Computed values

We ran MS0 on MoAs<sub>2</sub> (molybdenum diarsenide) (Pa-3) and found that its magnetic moment is 0.72 μB/atom.
We ran HSE06 hybrid DFT on CaCrMnP<sub>2</sub> (I-4m2) (-1.5% biaxial strain in the (100) plane) and found that its magnetic moment is 1.24 μB/atom.
We ran r2SCAN+rVV10 on SrCoS<sub>2</sub>O<sub>8</sub> (C2/m) (on the lattice of BaCoS2O8) and found that its magnetic moment is 0.25 μB/atom.
We ran r2SCAN+rVV10 on WRuCoNi (Pmmm) and found that its magnetic moment is 0.27 μB/atom.
We ran r2SCAN meta-GGA on AgCo<sub>7</sub> (P4/mmm) (remark: doubtful: two programs disagree under PBEsol) and found that its magnetic moment is 1.62 μB/atom.
When VPb<sub>2</sub>I<sub>6</sub> (C2/m) (on the lattice of VSn2I6) is calculated with N12, the magnetic moment is 0.33 μB/atom.
We ran r2SCAN+D3(BJ) on VTe2 (P-3m1) and found that its magnetic moment is 0.44 μB/atom.
When CaMo<sub>2</sub>O<sub>4</sub> (I4<sub>1</sub>/amd) (+3.6% uniaxial strain along [100]) is calculated with r2SCANh, the magnetic moment is 0.00 μB/atom.
We ran TASK on KGdTe<sub>2</sub> (R-3m) and found that its magnetic moment is 1.75 μB/atom.
When Cs2NiPdCoS4 (C2/m) is calculated with N12, the magnetic moment is 0.11 μB/atom.
We ran AM05 on CaMn<sub>2</sub>NP (Cmcm) and found that its magnetic moment is 0.38 μB/atom.
We ran WC on Ti<sub>2</sub>CoIn (F-43m) and found that its magnetic moment is 0.50 μB/atom.
When NaOsO<sub>3</sub> (R-3c) is calculated with PBEsol+SOC, the magnetic moment is 0.00 μB/atom.
We ran GGA-PBEsol on Fe<sub>2</sub>CoPt<sub>6</sub>Ni<sub>3</sub> (C2/m) and found that its magnetic moment is 1.06 μB/atom.
We ran DFT-LDA on MnFeCo<sub>2</sub>Ni<sub>6</sub> (Pm) and found that its magnetic moment is 1.14 μB/atom.
When CdCoCu<sub>4</sub>O<sub>6</sub> (Pmm2) is calculated with PBEsol+SOC (remark: not the ground state), the magnetic moment is 0.22 μB/atom.
When ScPt<sub>2</sub>Ni (P4/mmm) is calculated with WC, the magnetic moment is 0.07 μB/atom.
When AgMnO<sub>2</sub> (C2/m) (+2% biaxial strain in the (100) plane, other dimensions held) is calculated with DFT-LDA (remark: not the ground state), the magnetic moment is 0.99 μB/atom.
When Cu<sub>4</sub>Co<sub>4</sub>Pt<sub>2</sub>MnNi (I4/mmm) is calculated with SOGGA11, the magnetic moment is 0.98 μB/atom.
When Ti<sub>2</sub>FeIr<sub>2</sub>PdAl<sub>2</sub> (P-4m2) is calculated with LAK, the magnetic moment is 0.11 μB/atom.
Experimentally, unstrained CrCo2Al (Fm-3m) has a saturation moment per atom of 0.388 μB (ground state). When CrCo<sub>2</sub>Al (Fm-3m) (+2% biaxial strain in the (001) plane) is calculated with optB88-vdW, the magnetic moment is 0.75 μB/atom.
We ran DFT-LDA on MoCoNi<sub>2</sub>Al<sub>2</sub> (I4/mmm) and found that its magnetic moment is 0.00 μB/atom.
We ran r2SCAN meta-GGA on FeGa2S4 (P-42m) (remark: not the ground state) and found that its magnetic moment is 0.57 μB/atom.
When CoNi<sub>5</sub> (P4/mmm) (+0.8% uniaxial strain along [110]) is calculated with GGA-PBEsol, the magnetic moment is 0.79 μB/atom.